Task: estimate the PET-OMAD-S (machine-learned potential) result for AuRhSe2 [P63/mmc] (+2.25% shear strain between [0001] and [11-20]).
Answer: strain-induced change in total energy 0.607 meV per atom and shear stress 0.392 GPa

Task: estimate the DFT (r2SCAN) result for cubic palladium diselenide (+5.4% shear strain between [110] and [001]).
Answer: mean nearest-neighbor separation 2.460 Å, shortest center-to-vertex distance in the Pd coordination polyhedron 2.579 Å and maximum first-shell Pd–neighbour separation r_max 2.664 Å

Task: estimate the DFT (r2SCAN) result for Ba3Fe2GeO9 [P-3m1] (on the lattice of Ba3Fe2SnO9).
Answer: N(E) within ~0.4 eV of E_F 0.327 states/eV per atom, spin polarisation near the Fermi level -1.53 % and largest on-site spin moment 3.518 μ_B

Q: What does DFT (r2SCAN) give for Pb4Sn3S7 [R3m] (remark: doubtful: the gap is so narrow that the bands may be crossed or inverted)?
A: The calculated band gap E_g is 0.12 eV.

Task: estimate the DFT (r2SCAN) result for Ni8AuCuSn2 [P3m1] (remark: doubtful: it includes the strain energy of another functional's geometry).
Answer: formation energy -0.01 eV/atom

Task: estimate the rMS-RPBEl result for Ca2Co2Cu [Immm].
Answer: magnetization M 0.40 μB/atom

Task: estimate the DFT (PBEsol) result for Sr3In2O5Se [P4/mmm].
Answer: shear modulus (VRH average) 26.34 GPa, modulus of elasticity (Hill average) 71.59 GPa, C11 150.2 GPa, C12 113.9 GPa and C13 49.09 GPa

Task: estimate the hybrid DFT (HSE06) result for MgAu2F8 [I422] (remark: doubtful: two programs disagree under PBEsol).
Answer: calculated direct band gap 3.889 eV

Task: estimate the DFT (PBEsol) result for uranium nitride chloride [P4/nmm].
Answer: largest on-site spin moment 1.548 μ_B

Q: What does DFT (LDA) give for Bi3S3Se2 [I4/mmm] (remark: doubtful: this method may have relaxed the cell to another structure than the given one)?
A: The N(E) within ~0.4 eV of E_F is 0.418 states/eV per atom.

Q: What does DFT (PBEsol) give for MoCo3B2 [P6/mmm] (on the lattice of NbCo3B2) (remark: doubtful)?
A: The N(E) within ~0.2 eV of E_F is 0.838 states/eV per atom.

Q: What does BLYP give for W4Fe [I4/m] (remark: doubtful: it includes the strain energy of another functional's geometry)?
A: The formation energy is 0.15 eV/atom.